First-principles data

When a single Al_Si defect 0.6 Å beneath the Si-terminated (111) surface of C54-TiSi₂ (a < b < c setting) is calculated with rev-vdW-DF2 (remark: this method missed its lab check on pure metals; the clean surface is partly reconstructed), the Al-for-Si substitution energy vs. solid aluminum and silicon is 0.35 eV and the energy of the impurity at this site relative to the same kind of site 4.4 Å deep (negative means more stable here) is 0.05 eV.
When the reaction O(surface) + F2(g) → 2 F(surface) + 1/2 O2(g) on structurally rearranged, initially clean (001) face of monoclinic HfO₂ with 11.4 oxygen atoms per square nanometer each replaced by 2 F (surface unit cell of 1.05 nm²) is calculated with rev-vdW-DF2//r²SCAN+rVV10 (remark: not checked against measurements; a rebuilt layer, which a real surface needn't reach), the average reaction energy from zero to this coverage is -4.71 eV.
When an O atom (bonded to 1 In, 1 Ga and 1 Zn; 2.77 Å from the defect) at an O vacancy holding one H (charge -1; as H on metal; the missing O was bonded to 3 In and 1 Ga; nearest metals Zn at 1.4 Å, In at 1.8 Å, In at 2.3 Å, Ga at 3.0 Å and Ga at 3.5 Å) in reduced-density amorphous InGaZnO₄ (ρ = 5.53 g cm⁻³) is calculated with LAK on r²SCAN geometries (remark: such values missed their lab check; a learned potential made the glass; metals trap two of the electrons, and in HSE06 such forms are almost never as stable as charge +1; includes a lasting rearrangement of the glass; the sign means little, as η is near 1), the C_Q(¹⁷O) is -4.87 MHz.
We ran RPBE//rev-vdW-DF2 on the reaction MoHCp(CO)3* + O* → MoHCp(CO)2* + CO2* on Mo(110) (remark: only an estimate, as no saddle converged) and found that its E_act vs. separately adsorbed reactants is 1.74 eV.
We ran r²SCAN+rVV10 on the removal of one surface atom as RuO4(g) on O-covered Ru(10-10) at a coverage of 8.7 O atoms/nm², starting from the clean surface (surface unit cell of 0.92 nm²) (remark: not checked against measurements; an upper bound; r2SCAN+rVV10's magnetism here may be an artefact) and found that its removal energy at the easiest site found, with any ligands taken from the surface is 9.53 eV.
We ran RPBE on rescaled r²SCAN geometries on a free-standing 0.58 nm diameter [110] nanowire of WSi₂ (tungsten silicide) [I4/mmm] (modeled as a periodic W₃Si₆ cell of 9 atoms) (remark: not checked against measurements; partly reconstructed from the ideal cut) and found that its excess energy with respect to bulk at 0 K is 1.122 eV per atom and its energy relative to bulk, normalised to the nominal surface area (T = 0 K) is 1.91 J/m².
When the boron atom adsorbed on the (111) surface of copper (B coverage 2.0 atoms/nm², lowest-energy site) is calculated with rev-vdW-DF2, the vibrational wavenumber of B in the frozen host (lowest of its three modes) is 378 cm⁻¹, the B vibrational frequency (second highest of three modes, frozen lattice) is 383 cm⁻¹ and the ν_max(B) (highest of 3 modes, fixed host) is 492 cm⁻¹.
We ran ωB97M-V//r²SCAN+rVV10 on the reaction Zr* + 4 F* + 2 HCl(g) → Zr vacancy + ZrF2Cl2(g) + 2 HF(g) at a top Zr atom (originally bonded to 6 F) on (100) crystal plane of beta-phase ZrF₄, as a surface (surface unit cell of 1.54 nm²) (remark: r2SCAN+rVV10 missed its lab check on which materials etch) and found that its overall reaction energy, normalised to the number of atoms removed is 3.93 eV.
We ran LC-ωPBE-D3(BJ)/SMD//B3LYP-D4 with no outer waters on C₃H₄N₂ binding to [Ru(H₂O)₆]³⁺ in water (giving [Ru(C₃H₄N₂)(H₂O)₅]³⁺ + H₂O) (ligand, in any protonation state: imidazole) (remark: the same calculation in ωB97M-V/SMD missed its lab check; the method's mean absolute error on like measurements is 8.8 log units) and found that its lg K for complex formation at 25 °C is 13.1.
When Ge on N's site in wurtzite AlN [P63mc] (charge -1) is calculated with r2SCAN (remark: such values missed their lab check), the mean N 1s BE shift vs. defect-free bulk in the initial-state approximation (4 atoms 3.2 Å from the defect centre, lower-valued of 2 groups at this distance) is -0.64 eV and the N 1s BE(defective) − BE(pristine), initial state only, 6-atom mean for the higher-valued of 2 kinds of site at 3.2 Å from the defect centre is -0.59 eV.
When layered hexagonal phase of Al₀.₈₃Sc₀.₁₇N with an yttrium cation fraction of 8.33%, constrained to stay flat (zero stress, one Al₃₆Sc₈Y₄N₄₈ special quasirandom structure (SQS)) is calculated with PBEsol (remark: the same calculation in HSE06 missed its lab check), the theoretical band gap (counting any defect levels) is 1.79 eV.
We ran r²SCAN-D4//ωB97X-D3(BJ) on gaseous Si(OH)(OtBu)2 (name: bis(tert-butoxo)(hydroxo)silicon) (remark: not checked against measurements) and found that its IE_v is 7.18 eV, its adiabatic ionization potential is 5.81 eV, its EA (vertical) is 0.23 eV, its adiabatic electron affinity (EA_a) is 1.11 eV and its VDE of the anion is 1.95 eV.
When a C atom (in C4H12NO3Si; bonded to 3 H and N) of the adsorbed product of the step O-SiMe2(NMe2)* + O3 → O-SiMe2(NMeCH2-OOOH)* (earlier: SiMe2(NMe2)2 binds at O-H and loses NMe2 as HNMe2) on α-cristobalite SiO2(101) with 4.9 single silanols per nm² (coverage 0.61 per nm²) is calculated with r²SCAN on r²SCAN+rVV10 geometries (remark: the product may have lower forms), the Bader effective charge of carbon in the ground state is 0.29 e, the C Bader charge (core-hole state, incl. hole charge) is -0.79 e and the change in adsorbate Bader electron population from the ground state to the core-hole state (overestimates electron transfer) is 0.07.
When an O atom (bonded to 3 In; 3.21 Å from the defect) at an O vacancy holding one H (charge -1; as H on metal; the missing O was bonded to 3 In; nearest metals In at 1.4 Å, In at 1.9 Å, In at 2.3 Å, In at 3.1 Å and In at 3.8 Å) in amorphous In₂O₃ is calculated with r2SCAN (remark: not checked against measurements; a learned potential made the glass; metals trap two of the electrons, and in HSE06 such forms are almost never as stable as charge +1; without the cell's charged background, about 0.2 eV higher per unit of positive charge; with the core hole its sign may differ), the initial-state contribution to the O 1s binding energy shift from the average over O atoms in the defect-free film is -0.10 eV and the ΔEB(O 1s, initial state) with respect to the same site in the defect-free cell is -0.05 eV.
We ran optB88-vdW//rev-vdW-DF2 on SiH₂I adsorbed on the Si-terminated Mo₅Si₃(110) surface (remark: the same calculation in rev-vdW-DF2 missed its lab check) and found that its formation energy (gas-phase references: SiH₄, HI, H₂) is -2.27 eV.
We ran RPBE on CO adsorbed on bare NiAl(110) (coverage 1.08 per nm², intact) and found that its shortest adsorbate–surface C–Ni distance is 1.78 Å.
When the SiCl adlayer on the Si-terminated NbSi₂(10-12) surface (1.53 nm² surface supercell) is calculated with RPBE//rev-vdW-DF2 (remark: not checked against measurements), the mean formation energy per adsorbate at 0.7 per nm², referenced to SiH₄(g), HCl(g) and H₂(g) is -1.16 eV, the mean formation energy per adsorbate at 2.6 per nm², referenced to SiH₄(g), HCl(g) and H₂(g) is -1.19 eV, the mean formation energy per adsorbate at 3.9 per nm², referenced to SiH₄(g), HCl(g) and H₂(g) is -1.16 eV, the mean formation energy per adsorbate at 7.8 per nm², referenced to SiH₄(g), HCl(g) and H₂(g) is -0.75 eV and the mean formation energy per adsorbate at 8.5 per nm², referenced to SiH₄(g), HCl(g) and H₂(g) is -0.65 eV.
We ran optB88-vdW//r²SCAN+rVV10 on the reaction N-H* + Hf(NEtMe)4 → N-Hf(NEtMe)3* + HNEtMe (Hf(NEtMe)4 = tetrakis(ethylmethylamido)hafnium) at a full inhibitor layer of acetic acid (bound by AcOH + NH2* → C2H3O2* + NH3; 4.3 per nm²) on a-Si₃N₄ with an areal density of 4.3 per nm² for NH₂ and 4.3 per nm² for NH (1.16 nm² surface unit cell) (remark: not checked against measurements; its edge-sharing tetrahedra may be unusually reactive; one patch of a glass that a learned potential made; the slab has a lower form) and found that its transition-state energy relative to the separated reactants is 0.65 eV, its ΔETS = ETS(with inhibitor) − ETS(without inhibitor), best site on each surface is 1.60 eV, its ΔE_rxn (separated reactants → adsorbed products) is 0.26 eV and its overall energy change of reaction from isolated reactants to isolated products is -0.43 eV.
We ran self-consistent HSE06 on r²SCAN+rVV10 geometries on a short-circuited WN(0001)/GaN(0001)/WN(0001) capacitor with a wurtzite film and N-terminated electrodes (8-cation-layer film, WN electrodes (NiAs structure) strained to the film's lattice, monodomain, sharp interfaces) (remark: the same calculation in HSE06 missed its lab check; an electrode reconstructed; in GaN, electron barriers came out too high and hole barriers too low; a hybrid is unreliable in the metal) and found that its n-type SBH (polarization away from the interface) is 2.24 eV, its electron SBH at the interface on the head side of the polarization vector is 2.35 eV, its p-type Schottky barrier with polarisation pointing away from the interface is 1.03 eV and its hole Schottky barrier height with polarization pointing toward the interface is 0.92 eV.
We ran LAK on PtSbSe [P2₁3] (r2SCAN lattice parameters and atomic positions) and found that its ⟨vF⟩ is 4.69 ×10⁵ m/s.
We ran LAK on NiAs-type PtBi (remark: not checked against measurements) and found that its resistivity–mean free path product for transport along a, constant-λ approximation is 9.13 ×10⁻¹⁶ Ω m², its resistivity–mean free path product for transport along c, constant-λ approximation is 12.3 ×10⁻¹⁶ Ω m² and its ρλ averaged over directions at constant λ is 9.98 ×10⁻¹⁶ Ω m².
We ran PBE0-D3(BJ)//ωB97X-D3(BJ) on gaseous In(dmp) (name: (3-dimethylaminopropyl)indium) (remark: not checked against measurements) and found that its IE_v is 6.37 eV and its adiabatic ionization potential is 6.19 eV.
When GaN (P63mc) with Ge on 6.25% of the Ga sites (2.7×10²¹ cm⁻³) (periodic array of neutral dopants, at the undoped r2SCAN lattice, no spin-orbit coupling) is calculated with LAK on r²SCAN geometries (remark: not checked against measurements; the Fermi level is uncertain), the EF − EC is 1.842 eV.
We ran rev-vdW-DF2 on r²SCAN+rVV10 geometries on one Rh adatom on free-standing graphene with a H-saturated four-atom hole (one C and its three neighbours removed), one H per each of 6 edge atoms (remark: not checked against measurements; leaving the opening costs more) and found that its Eb for penetration through the sheet, from the landing site is 0.41 eV.